DFT results

With PBEsol on HSE06 geometries, we obtain for the $\mathrm{V_{Al}}$–$\mathrm{V_{O}}$ complex in theta-Al$_2$O$_3$ (charge state 0, S = 1/2, at the Al site coordinated by 4 O (average distance 1.77 Å) and the O site coordinated by 3 Al (average distance 1.83 Å), approximately Cs symmetry) a total spin-up minus spin-down population of the Al atoms of -0.01 electrons and a total spin-up minus spin-down population of the O atoms of 1.01 electrons.
With HISS, we obtain for oxygen vacancy near the a-HfO$_2$/a-InGaZn$_4$O$_7$ interface (2.7 Å into the amorphous InGaZn4O7 from interface 1, total charge 0, reaction: the O vacancy + H2 → 2 H on its cations) (remark: one path at one site in one model; may include a change elsewhere in the stack; not checked against measurements) an energy at the top of the minimum-energy path relative to the unreacted neutral site and isolated H$_2$ of 2.12 eV and a final-state energy relative to the isolated neutral site and gas-phase H$_2$ of 0.37 eV.